Simulation summary

Compound  Symmetry  Case  Theory  Result
scandium zinc nitride (Sc3Zn3N)  Fd-3m  -  r2SCAN+rVV10  V/N 15.3 Å^3/atom
actinium rhodium oxide (Ac5Rh2O12)  C2/m  neutral oxygen vacancy  r2SCAN  total magnetic moment change ΔM upon vacancy formation -2.01 μ_B
Mg2 O8 Te3  C2/c  -  an optimally tuned hybrid (PBE-based)  tuned short-range Fock exchange fraction α 25.7 %; ⟨r²⟩ − ⟨r⟩² of the Wannier function used for tuning 1.14 Å²
In7 O28 Si8 Y1(100) surface  C2  -  r2SCAN  E_vac − E_VBM 7.95 eV